First-principles data

According to DFT-r2SCAN, monoclinic PdTe2Se3 [Pm, no. 6] (remark: doubtful: the cell and its end members may not have kept one structure) has a mixing energy relative to PdTe5 and PdSe5 in the P2/m structure of -45.11 meV per atom.

At the PET-OMAD-S (machine-learned potential) level, monoclinic PdTe3Se2 [P2/m, no. 10] (remark: doubtful: the cell and its end members may not have kept one structure) shows a mixing energy relative to PdTe5 and PdSe5 in the P2/m structure of -26.97 meV per atom.